Simulation summary

Task: estimate the r²SCAN result for MoP (P-6m2) (WC-type phase, under pure shear stress on (0001) along [1-100]).
Answer: stiffness of the softest long-wavelength acoustic wave (at 17.5% shear strain) 0.1 GPa

Q: What does r2SCAN with a full core hole give for an O atom (neighbours Ga at 1.91 Å (which has 4 O), Ga at 1.98 Å (5 O), In at 2.28 Å (6 O), In at 2.32 Å (6 O)) in amorphous InGaO_x (In/Ga = 2/1) (defect-free, melt-quenched sample 7, broadened by 1 eV, energy scale aligned to the experimental peak of ZnO) (remark: such values missed their lab check; a learned potential made the glass)?
A: The onset of the O K-edge absorption (where the cross-section reaches 0.25 Mb) is 532.68 eV, the centroid of the O K-edge absorption (over 528 to 548 eV) is 538.25 eV, the peak energy of the O K-edge absorption (1st of 2 peaks) is 534.5 eV and the peak energy of the O K-edge absorption (2nd of 2 peaks) is 538.8 eV.

Q: What does RPBE give for near-interface Ge dangling bond (back bonds: 2 Ge, 1 O) in HfO2 on Ge(001) (0.4 Å into the Ge from interface 2, the lower (001) face of Ge against HfO2, total charge 0, reaction: among the atoms of Ge• + HF, a step that breaks Ge-O, O-Hf, O-Hf, O-Hf, Hf-O, Hf-O, Hf-O, O-Hf, O-Hf, O-Hf, O-H and Hf-F and forms Ge-F and Ge-H) (remark: one path at one site in one model; the start was held apart, and is no minimum; may include a change elsewhere in the stack; the path dips below its start; not checked against measurements)?
A: The energy of the initial state relative to the neutral dangling bond alone and HF in the gas is -0.22 eV.

Q: What does ωB97X-D3(BJ) give for the transition state of the gas-phase silylation Ru(CH2CHCH2)2(cod) + Si2H6 → Ru(CH2CHCH2)(SiH3)(cod) + SiH3CH2CHCH2 (singlet path; cod: 1,5-cyclooctadiene)?
A: The magnitude of the imaginary frequency is 112 cm-1, the Ru-Si distance (additional bond between the two reactants) is 3.11 Å, the Ru-Si Mayer bond order (additional bond between the two reactants) is 0.13 and the total Hirshfeld charge on the first reactant's atoms is 0.14 e.

Task: estimate the LAK on r2SCAN geometries result for an O atom (bonded to 1 In and 2 Ga; 3.83 Å from the defect) at interstitial H (charge -1; as a hydroxyl; nearest metals In at 2.5 Å, Zn at 2.7 Å, Zn at 2.7 Å, In at 3.6 Å and Ga at 3.6 Å) in low-density amorphous InGaZnO4 (4.75 g/cm³) (remark: such values missed their lab check; a learned potential made the glass; metals trap two of the electrons, and in HSE06 such forms are almost never as stable as charge +1).
Answer: quadrupole coupling C_Q of ¹⁷O -5.07 MHz

Task: estimate the r2SCAN+rVV10 result for the band of the Hf-Cl stretch of Cl bonded to Hf (2 modes per cell) at the reacting site after the step O-H* + HfCl4 → O-HfCl3* + HCl on OH/H-terminated AlN(10-10) (one OH on each surface Al, one H on each surface N) (cell covering 0.9 square nanometres) (remark: the product may have lower forms; less sure, as it couples to atoms that were held).
Answer: harmonic wavenumber of the band's lowest mode 321 cm-1, harmonic wavenumber of the band's highest mode 355 cm-1, harmonic wavenumber (as seen by a field normal to the surface) 355 cm-1 and harmonic wavenumber (as seen by a field parallel to the surface) 331 cm-1

Q: What does PBEsol give for sphalerite-structure GaN:(Zn,Sn) with 4.17 at.% Zn and 4.17 at.% Sn relative to all cations (fully relaxed Ga44Zn2Sn2N48 supercell, one special quasi-random structure) (remark: not checked against measurements)?
A: The energy relative to the wurtzite phase is 18.1 meV per formula unit.

Q: What does r²SCAN give for a Zn atom (bonded to 4 O; 2.44 Å from the defect) (the higher in shift of 2 such) at interstitial H (charge +1; as a hydroxyl; nearest metals Zn at 2.4 Å, Zn at 2.4 Å, Zn at 2.5 Å, Zn at 2.6 Å and Zn at 2.8 Å) in amorphous Ga-Zn oxide (Ga:Zn = 1:5) (remark: not checked against measurements; a learned potential made the glass; includes a lasting rearrangement of the glass; without the cell's charged background, about 0.2 eV higher per unit of positive charge; with the core hole its sign may differ)?
A: The initial-state Zn 1s binding-energy shift (relative to its element's mean in the defect-free film) is 0.22 eV and the initial-state Zn 1s binding-energy shift (relative to the same atom without the defect) is 0.20 eV.

Task: estimate the rev-vdW-DF2 result for the band of the C-C stretch of CH3 bonded to C (the lower in wavenumber of 2 such; one mode per cell) at the reacting site after the step O-H* + Ru(EtCp)(dmpd) → O-Ru(dmpd)* + EtCpH (dmpd = 2,4-dimethylpentadienyl) on α-cristobalite SiO2(101) with 4.9 single silanols per nm² (1.6 nm² cell) (remark: not checked against measurements; the product may have lower forms).
Answer: infrared intensity (per cell, field normal to the surface) 0.3 km/mol

Q: What does DD-r2SCAN give for Mg on Hf's site next to Sn on Hf's site in monoclinic HfO2 (P21/c) (in its lowest form at each charge) (remark: the pair may not be bound; not checked against measurements)?
A: The relaxation volume (charge -4, Fermi level at the valence band top) is 21.6 Å³, the relaxation volume (charge -4, Fermi level at the conduction band bottom) is 16.6 Å³, the slope of the formation energy with tensile biaxial strain in the (001) plane (charge -4, Fermi level at the valence band top) is -338 meV/% and the slope of the formation energy with tensile strain under uniaxial stress along [100] (charge -4, Fermi level at the valence band top) is -295 meV/%.

Q: What does RPBE give for Si diffusion along the Σ19 (116)[1-10] symmetric tilt grain boundary in bcc Mo (remark: the same calculation in r2SCAN missed its lab check)?
A: The activation energy including any defect formation (along [1-10]) is 1.39 eV.

Task: estimate the PBEsol on r2SCAN+rVV10 geometries result for a slab model of the tetragonal Hf0.5Zr0.5O2 (101) surface (P42/nmc, free-standing, 6 cation layers) (3.6 × 3.6 × 5.2 Å indexing cell, Hf and Zr planes alternating, bare, 2 Hf replaced by Dy with 1 O vacancy per 45 Å², dopants in the central layers) (remark: not checked against measurements; the doped film is only metastable; includes a rearrangement of a face).
Answer: solution energy (taking up bixbyite Dy2O3 and giving off monoclinic HfO2) -0.246 eV per Dy and magnitude of the change on doping in the vacuum-level step 0.41 eV

Task: estimate the PBEsol + Landauer transport result for Cu_Co at the Σ3 (112)[1-10] STGB in fluorite-type CoSi2 (solute coverage 0.96 atoms/nm²) (remark: the same calculation in r2SCAN missed its lab check on pure metals' clean boundaries; may not be converged).
Answer: specific resistance added to the clean boundary's -0.010 fΩ m², specific resistance 1.59 fΩ m², mean electron reflection probability 56.5 % and Landauer conductance per area 0.3556 ×10¹⁵ S/m²

Q: What does r²SCAN give for the C–Mo complex (C_{O}–Mo_{In}) in bixbyite In2O3 (q = +1, 6-fold coordinated In site, host In–O bond lengths 2.13–2.23 Å)?
A: The Bader charge of O (one atom 2.2 Å from the defect's centre) is -1.22 e, the Bader charge of O (one atom 2.3 Å from the defect's centre) is -1.21 e, the Bader charge of O (one atom 2.4 Å from the defect's centre, the lower in value of 2 sorts there) is -1.28 e, the Bader charge of O (one atom 2.4 Å from the defect's centre, the higher in value of 2 sorts there) is -1.22 e, the Bader charge of In (one atom 2.7 Å from the defect's centre) is 1.88 e and the Bader charge of In (mean over 2 atoms 3.0 Å from the defect's centre) is 1.86 e.

Task: estimate the LDA result for a 3-layer stack of α-In2Se3-type Ga2Se3 (fourfold side up) in AcBbA BaCcB CbAaC stacking (site order: bottom to top, uppercase = anion) (remark: not checked against measurements; rough, as the gap is nearly or fully closed).
Answer: spacing between the facing atomic planes of layers 1 and 2 (from the bottom) 3.070 Å and spacing between the facing atomic planes of layers 2 and 3 (from the bottom) 3.066 Å

Q: What does r²SCAN give for interstitial F in NbC (Fm-3m) (another low site, F takes a site of C and pushes that atom out, F next to 6 Nb and 4 C, host C displaced off the lattice sites, 0.42 Å from the nearest ideal C site)?
A: The Bader charge of F is -0.88 e and the Bader volume of F is 9.5 Å³.